compound; space group; functional; V/N [Å^3/atom]
Sc3AuGa3Ge2; P-62m; r2SCAN+rVV10; 17.8